First-principles data

Sr2Mg2Sb3 (space group C2/m) was studied in r2SCAN+rVV10, where its mean Bader charge (Sr) equals 1.42 e, its mean Bader charge (Mg) equals 1.54 e and its mean Bader charge (Sb) equals -1.97 e.